Simulation summary

compound & method & remark & result \\
\hline
bcc Ta(110) on hexagonal Y5Ge3(0001) & r2SCAN+rVV10 & - & work of separation 2.94 J/m²; shortest distance across 2.57 Å; contact potential 1.24 eV \\
Cmcm DyCl3(001) on P63/mmc SrIn2P2(0001) & r2SCAN+rVV10 & - & work of separation 0.49 J/m²; shortest distance across 2.67 Å; interface dipole 0.48 eV \\
Pbcn BiVO4(010) on R-3m CaCN2(01-12) & r2SCAN+rVV10 & - & work of separation 0.76 J/m²; shortest distance across 2.34 Å; interface dipole 0.78 eV \\
Pm-3m ScAl3(100) on I-42d AgAlS2(101) & r2SCAN+rVV10 & this method failed a lab check: work of separation & work of separation 1.58 J/m² \\
cubic SrZrO3(100) on rock-salt MgO(100) & r2SCAN+rVV10 & - & work of separation 1.98 J/m²; shortest distance across 2.19 Å; interface dipole -0.44 eV \\
tetragonal WSi2(001) on monoclinic HfZrO4(001) [ferroelectric hafnia (100)] & r2SCAN+rVV10 & this method failed a lab check: work of separation & work of separation 2.13 J/m² \\
orthorhombic SiSe2(010) on orthorhombic PbZrO3(001) & r2SCAN+rVV10 & - & work of separation 0.40 J/m²; shortest distance across 3.08 Å; interface dipole -0.64 eV \\
Na(110)/SiC(11−20) (4H type) & r2SCAN+rVV10 & this method failed its lab check & work of separation 1.21 J/m²; work of adhesion (at most twice the metal's surface energy) 0.53 J/m²; contact angle 0 degrees \\
orthorhombic HfSi2(010) on orthorhombic KCuO2(010) & r2SCAN+rVV10 & this method failed a lab check: work of separation & work of separation 3.55 J/m² \\
Cmcm Y3Ge4(001) on C2/c Nb2O5(100) & r2SCAN+rVV10 & this method failed a lab check: work of separation & work of separation 1.76 J/m² \\
orthorhombic LiC(101) on orthorhombic La2TiO5(100) & r2SCAN+rVV10 & - & work of separation 1.03 J/m²; shortest distance across 1.81 Å; interface dipole -0.62 eV \\
CrB-type TaB(010) on hexagonal SrPd5(10-10) & r2SCAN+rVV10 & - & work of separation 5.30 J/m²; shortest distance across 2.32 Å; contact potential -0.83 eV \\